DFT results

With PBEsol at r2SCAN's lattice, we obtain for C on Al's site in α-Al2O3 [R-3c] (charge +3, C1 but nearly C3 symmetry) a mean distance from C to 3 O neighbours (for the defect's C) of 1.301 Å.
Calculations on C on Si's site next to S on O's site in α-quartz SiO2 [P3221] (charge 0, C1 symmetry) with RPBE at r2SCAN's lattice yield a mean distance from C to 3 O neighbours (for the defect's C) of 1.399 Å.